HSE06 on r2SCAN geometries gives an O atom (bonded to 1 In and 3 Zn; 3.53 Å from the defect) at an O vacancy (charge 0; the missing O was bonded to 2 In and 2 Zn; nearest metals In at 1.8 Å, In at 2.2 Å, Zn at 2.5 Å and Zn at 2.6 Å) in a-InGaZnO4 at a low density of 5.24 g/cm³ (remark: such values missed their lab check; a learned potential made the glass; the sign means little, as η is near 1) a quadrupole coupling C_Q of ¹⁷O of 3.34 MHz.